Computed values

monoclinic ZrO₂, As dopant on an O site, threefold-coordinated O site, charge state +5, As relaxed off-site into an interstitial–vacancy-like configuration by r2SCAN + T-matrix (remark: not checked against measurements; the defect's scattering is probably a little low; a charged defect's resonance can depend on the cell's size; the host's anharmonic force constants fit less well than usual) -> lowest resonance frequency of phonon scattering from scattering phase shifts, sharp and broad resonances alike 1.9 THz
corundum (Al₂O₃), Er dopant on an Al site, uncharged by r2SCAN + T-matrix (remark: not checked against measurements) -> lowest resonance frequency of phonon scattering from scattering phase shifts, sharp and broad resonances alike 3.0 THz
4H-SiC, Sr dopant on a Si site, 4H structure, k site of the Si sublattice, defect charge -2 by r2SCAN + T-matrix (remark: not checked against measurements; the defect's scattering is probably a little low; a charged defect's resonance can depend on the cell's size) -> lowest resonance frequency of phonon scattering from scattering phase shifts, sharp and broad resonances alike 3.3 THz
zinc-blende InAs (F-43m), Sn on As's site, charge +1, 2 unpaired electrons by PBEsol (partly with r2SCAN force constants) + T-matrix (remark: not checked against measurements; the defect's scattering is probably a little low; a charged defect's resonance can depend on the cell's size; leaves out scattering by the defect's spin or reorientation; rough, as its electronic state depends on the k-points; the host's gap nearly or wholly closes in this functional) -> lowest resonance frequency of phonon scattering from scattering phase shifts, sharp and broad resonances alike 1.2 THz
monoclinic HfO₂ (P2₁/c, #14), As dopant on a Hf site, defect charge of -1 by PBEsol (partly with r2SCAN force constants) + T-matrix (remark: not checked against measurements; the defect's scattering is probably a little low; a charged defect's resonance can depend on the cell's size; the host's anharmonic force constants fit less well than usual) -> lowest resonance frequency of phonon scattering from scattering phase shifts, sharp and broad resonances alike 7.8 THz
C (Fd-3m, #227), Co in an interstitial position, defect charge of -1 by PBEsol (partly with r2SCAN force constants) + T-matrix (remark: not checked against measurements; from a small supercell, whose images affect the defect strongly) -> lowest resonance frequency of phonon scattering from scattering phase shifts, sharp and broad resonances alike 5.8 THz
wurtzite AlN (P6₃mc, #186), B dopant on a N site, defect charge of -2 by r2SCAN + T-matrix (remark: not checked against measurements; the defect's scattering is probably a little low; a charged defect's resonance can depend on the cell's size; the change in the bonds probably reaches beyond the atoms calculated) -> lowest resonance frequency of phonon scattering from scattering phase shifts, sharp and broad resonances alike 3.1 THz
diamond-cubic Ge (Fd-3m), interstitial C, charge +1, 1 unpaired electron by PBEsol (partly with r2SCAN force constants) + T-matrix (remark: not checked against measurements; leaves out scattering by the defect's spin or reorientation; rough, as its electronic state depends on the k-points; the host's gap nearly or wholly closes in this functional; the force constants are rough; sensitive to a small gap between the defect's levels) -> lowest resonance frequency of phonon scattering from scattering phase shifts, sharp and broad resonances alike 1.5 THz
zinc-blende Ge₀.₅Si₀.₅, In dopant on a Si site, modeled as ordered, charge state q = -1 by PBEsol (partly with r2SCAN force constants) + T-matrix (remark: not checked against measurements; the real, disordered material conducts heat much less well) -> lowest resonance frequency of phonon scattering from scattering phase shifts, sharp and broad resonances alike 1.8 THz
beta-Ga₂O₃ (C2/m, #12), Se dopant on an O site, threefold-coordinated O site with two octahedral Ga neighbors, charge state +2, Se relaxed off-site by PBEsol (partly with r2SCAN force constants) + T-matrix (remark: not checked against measurements; the defect's scattering is probably a little low; a charged defect's resonance can depend on the cell's size) -> lowest resonance frequency of phonon scattering from scattering phase shifts, sharp and broad resonances alike 1.9 THz
cubic BAs, vacant B lattice site, defect charge of -3 by PBEsol (partly with r2SCAN force constants) + T-matrix (remark: not checked against measurements; from a small supercell, whose images affect the defect strongly; a lower structure may have been missed; this charge state may not be the stable one) -> lowest resonance frequency of phonon scattering from scattering phase shifts, sharp and broad resonances alike 4.9 THz
ZnTe (F-43m, #216), H in an interstitial position, defect charge of -1 by HSE06 (partly with r2SCAN force constants) + T-matrix (remark: not checked against measurements; the defect's scattering is probably a little low; a charged defect's resonance can depend on the cell's size; rough, as an atom is too loosely held to be harmonic) -> lowest resonance frequency of phonon scattering from scattering phase shifts, sharp and broad resonances alike 0.80 THz
diamond cubic Si, Ni in an interstitial position, uncharged by HSE06 (partly with r2SCAN force constants) + T-matrix (remark: not checked against measurements; rough, as an atom is too loosely held to be harmonic) -> lowest resonance frequency of phonon scattering from scattering phase shifts, sharp and broad resonances alike 1.1 THz
β-Si3N4 (P63/m), Li on Si's site, charge -3 by HSE06 (partly with r2SCAN force constants) + T-matrix (remark: not checked against measurements; the defect's scattering is probably a little low; a charged defect's resonance can depend on the cell's size; this method makes the pure crystal's conductivity far too high) -> lowest resonance frequency of phonon scattering from scattering phase shifts, sharp and broad resonances alike 6.9 THz
c-BP, As dopant on a B site, q = +1, 1 unpaired spin by PBEsol (partly with r2SCAN force constants) + T-matrix (remark: not checked against measurements; leaves out scattering by the defect's spin or reorientation; from a small supercell, whose images affect the defect strongly) -> lowest resonance frequency of phonon scattering from scattering phase shifts, sharp and broad resonances alike 3.8 THz
B4 ZnO, Au dopant on a Zn site, q = -1, with off-site relaxation of the gold atom by PBEsol (partly with r2SCAN force constants) + T-matrix (remark: not checked against measurements; the defect's scattering is probably a little low; a charged defect's resonance can depend on the cell's size) -> lowest resonance frequency of phonon scattering from scattering phase shifts, sharp and broad resonances alike 1.5 THz
MgO (Fm-3m), Cu on Mg's site, neutral, 1 unpaired electron by r2SCAN + T-matrix (remark: not checked against measurements; leaves out scattering by the defect's spin or reorientation) -> lowest resonance frequency of phonon scattering from scattering phase shifts, sharp and broad resonances alike 5.5 THz
ZnInGaO₄ (R3m, #160), Ca dopant on an In site, modeled as ordered, charge state q = -1 by PBEsol (partly with r2SCAN force constants) + T-matrix (remark: not checked against measurements; the defect's scattering is probably a little low; a charged defect's resonance can depend on the cell's size; the real, disordered material conducts heat much less well) -> lowest resonance frequency of phonon scattering from scattering phase shifts, sharp and broad resonances alike 2.9 THz
c-BN, C dopant on a B site, uncharged, spin magnetic moment 1 μ_B by HSE06 (partly with r2SCAN force constants) + T-matrix (remark: not checked against measurements; leaves out scattering by the defect's spin or reorientation) -> lowest resonance frequency of phonon scattering from scattering phase shifts, sharp and broad resonances alike 24 THz
wurtzite GaN (P63mc), Si on N's site, charge -1 by r2SCAN + T-matrix (remark: not checked against measurements; the defect's scattering is probably a little low; a charged defect's resonance can depend on the cell's size; the change in the bonds probably reaches beyond the atoms calculated) -> lowest resonance frequency of phonon scattering from scattering phase shifts, sharp and broad resonances alike 4.0 THz
zinc-blende GaSb, Cu in an interstitial position, defect charge of +1 by r2SCAN + T-matrix (remark: not checked against measurements; the defect's scattering is probably a little low; a charged defect's resonance can depend on the cell's size) -> lowest resonance frequency of phonon scattering from scattering phase shifts, sharp and broad resonances alike 1.5 THz
rutile SnO₂ (P4₂/mnm, #136), Pt dopant on a Sn site, uncharged by HSE06 (partly with r2SCAN force constants) + T-matrix (remark: not checked against measurements) -> lowest resonance frequency of phonon scattering from scattering phase shifts, sharp and broad resonances alike 4.2 THz
AlSb (F-43m, #216), Fe in an interstitial position, net charge: +1, number of unpaired electrons: 3 by PBEsol (partly with r2SCAN force constants) + T-matrix (remark: not checked against measurements; the defect's scattering is probably a little low; a charged defect's resonance can depend on the cell's size; leaves out scattering by the defect's spin or reorientation; sensitive to a small gap between the defect's levels) -> lowest resonance frequency of phonon scattering from scattering phase shifts, sharp and broad resonances alike 2.5 THz